At the r²SCAN level, an O atom (neighbours Ga at 1.87 Å (which has 3 O), Ga at 1.91 Å (4 O), In at 2.21 Å (5 O); 1.79 Å from the defect) at an O vacancy holding one H (charge 0; as H on metal; the missing O was bonded to 3 In and 1 Ga; nearest metals Ga at 1.7 Å, In at 2.0 Å, In at 2.3 Å, In at 2.5 Å and Ga at 3.4 Å) in non-crystalline InGaZnO4 (remark: a learned potential made the glass; this form is never the stable one in HSE06) shows a N_s↑ − N_s↓ in the atom's PAW sphere of 0.008 electrons and a n_p↑ − n_p↓ within the atomic PAW sphere of 0.043 electrons.